formula & case & functional & remark & result \\
\hline
hydrogen interstitial defect in amorphous In-Sn-Zn oxide of metal composition In:Sn:Zn = 1:1:1 & simulation cell of 150 atoms, sample ID 2, Fermi level at the conduction band bottom, energies vs. ½H2 & HISS & a learned potential made the glass; not checked against measurements & minimum formation energy among the sites for charge +1 -1.55 eV; energy of formation at the most favourable site (charge -1, only the hydride included at -1) 0.42 eV \\
a-In-Ga-O (In:Ga = 1:2) containing an H_i defect & simulation cell of 180 atoms, sample ID 8, Fermi level at the conduction band bottom, energies vs. ½H2 & HISS & a learned potential made the glass; not checked against measurements & minimum formation energy among the sites for charge +1 -0.96 eV; energy of formation at the most favourable site (charge -1, only the hydride included at -1) 0.15 eV \\
interstitial H in amorphous In-W oxide (In:W = 5:1) & 165-atom sample no. 2, Fermi level at the conduction band minimum, against ½H2 & DD-PBE0 & a learned potential made the glass; not checked against measurements & minimum formation energy among the sites for charge +1 -0.72 eV; energy of formation at the most favourable site (charge -1, only the hydride included at -1) 0.03 eV \\
hydrogen interstitial defect in amorphous In-Al-Zn oxide of metal composition In:Al:Zn = 3:1:2 & simulation cell of 154 atoms, sample ID 4, Fermi level at the conduction band bottom, energies vs. ½H2 & DD-PBE0 & a learned potential made the glass; not checked against measurements & minimum formation energy among the sites for charge +1 -0.80 eV; energy of formation at the most favourable site (charge -1, only the hydride included at -1) 0.45 eV \\
interstitial H in amorphous In-Ga-Mg oxide (In:Ga:Mg = 1:1:1) & 154-atom sample no. 1, Fermi level at the conduction band minimum, against ½H2 & HSE06 (relaxed in HSE06) & a learned potential made the glass; not checked against measurements; includes a lasting rearrangement of the glass & formation energy of a hydroxyl with two nearby trapped electrons at the most stable site in charge state -1 -0.85 eV \\
a-In-Zn-O (In:Zn = 5:1) containing an H_i defect & simulation cell of 174 atoms, sample ID 1, Fermi level at the conduction band bottom, energies vs. ½H2 & HISS & a learned potential made the glass; not checked against measurements & minimum formation energy among the sites for charge +1 -1.29 eV \\
interstitial H in amorphous Ga2O3 & 180-atom sample no. 8, Fermi level at the conduction band minimum, against ½H2 & HSE06 hybrid DFT & a learned potential made the glass; not checked against measurements & formation energy of a hydroxyl with two nearby trapped electrons at the most stable site in charge state -1 0.30 eV \\
hydrogen interstitial defect in amorphous In-Ga-Zn oxide of metal composition In:Ga:Zn = 5:1:6 & simulation cell of 162 atoms, sample ID 3, Fermi level at the conduction band bottom, energies vs. ½H2 & HISS & a learned potential made the glass; not checked against measurements & energy of formation at the most favourable site (charge -1, only the hydride included at -1) 0.44 eV \\
interstitial H in amorphous InGaZnO4 (cooling rate of 270 × 10¹² K/s) & simulation cell of 168 atoms, sample ID 5, Fermi level at the conduction band bottom, energies vs. ½H2 & HISS & a learned potential made the glass; not checked against measurements & minimum formation energy among the sites for charge +1 -0.83 eV \\
interstitial hydrogen in amorphous SnO2 & simulation cell of 156 atoms, sample ID 5, Fermi level at the conduction band bottom, energies vs. ½H2 & DD-PBE0 & a learned potential made the glass; not checked against measurements & minimum formation energy among the sites for charge +1 -1.35 eV; energy of formation at the most favourable site (charge -1, only the hydride included at -1) 0.64 eV; formation energy of a hydroxyl with two nearby trapped electrons at the most stable site in charge state -1 -0.64 eV \\
oxygen vacancy (V_O) in amorphous indium gallium zinc oxide with In:Ga:Zn = 2:1:1 & simulation cell of 171 atoms, sample ID 5, Fermi level at the conduction band bottom, energies vs. ½O2 & HSE06 (relaxed in HSE06) & a learned potential made the glass; not checked against measurements & minimum formation energy among the sites for charge +2 1.94 eV \\
hydrogen interstitial defect in amorphous In-Ga-Sn oxide of metal composition In:Ga:Sn = 4:1:1 & simulation cell of 155 atoms, sample ID 5, Fermi level at the conduction band bottom, energies vs. ½H2 & DD-PBE0 & a learned potential made the glass; not checked against measurements; includes a lasting rearrangement of the glass & formation energy of a hydroxyl with two nearby trapped electrons at the most stable site in charge state -1 0.35 eV \\
a-Ga-Zn-O (Ga:Zn = 2:1) containing an H_i defect & simulation cell of 168 atoms, sample ID 3, Fermi level at the conduction band bottom, energies vs. ½H2 & HSE06 (relaxed in HSE06) & a learned potential made the glass; not checked against measurements & energy of formation at the most favourable site (charge -1, only the hydride included at -1) 0.19 eV \\
interstitial H in amorphous In-Hf-Zn oxide (In:Hf:Zn = 3:1:2) & 145-atom sample no. 3, Fermi level at the conduction band minimum, against ½H2 & HISS & a learned potential made the glass; not checked against measurements & minimum formation energy among the sites for charge +1 -0.65 eV; energy of formation at the most favourable site (charge -1, only the hydride included at -1) 0.02 eV \\
interstitial H in amorphous In-Ga-Zn oxide (In:Ga:Zn = 2:1:2) & 161-atom sample no. 6, Fermi level at the conduction band minimum, against ½H2 & HISS & a learned potential made the glass; not checked against measurements & energy of formation at the most favourable site (charge -1, only the hydride included at -1) 0.57 eV \\
an O vacancy in amorphous In-Ga-Zn oxide (In:Ga:Zn = 1:1:4) & 156-atom sample no. 4, Fermi level at the conduction band minimum, against ½O2 & HISS & a learned potential made the glass; not checked against measurements; corrected for the glass's own relaxation & minimum formation energy among the sites for charge +2 3.40 eV \\
a-Sn-Zn-O (Sn:Zn = 1:1) containing an H_i defect & simulation cell of 155 atoms, sample ID 3, Fermi level at the conduction band bottom, energies vs. ½H2 & HISS & a learned potential made the glass; not checked against measurements & minimum formation energy among the sites for charge +1 -0.84 eV; energy of formation at the most favourable site (charge -1, only the hydride included at -1) 0.75 eV \\
an O vacancy in amorphous In-Zn oxide (In:Zn = 1:3) & 153-atom sample no. 1, Fermi level at the conduction band minimum, against ½O2 & HSE06 (relaxed in HSE06) & a learned potential made the glass; not checked against measurements & minimum formation energy among the sites for charge +2 1.59 eV \\
a-In-Ge-O (In:Ge = 5:1) containing an H_i defect & mean over samples, EF = E_CBM, vs. ½H2 & HSE06 (relaxed in HSE06) & a learned potential made the glass; not checked against measurements & minimum formation energy among the sites for charge +1 -1.38 eV; energy of formation at the most favourable site (charge -1, only the hydride included at -1) 1.00 eV \\
hydrogen interstitial defect in amorphous In-W-Zn oxide of metal composition In:W:Zn = 3:1:2 & simulation cell of 155 atoms, sample ID 2, Fermi level at the conduction band bottom, energies vs. ½H2 & DD-PBE0 & a learned potential made the glass; not checked against measurements; includes a lasting rearrangement of the glass & formation energy of a hydroxyl with two nearby trapped electrons at the most stable site in charge state -1 -1.36 eV \\
a-In-Ti-O (In:Ti = 5:1) containing an H_i defect & simulation cell of 155 atoms, sample ID 4, Fermi level at the conduction band bottom, energies vs. ½H2 & HSE06 (relaxed in HSE06) & a learned potential made the glass; not checked against measurements; includes a lasting rearrangement of the glass & formation energy of a hydroxyl with two nearby trapped electrons at the most stable site in charge state -1 0.21 eV \\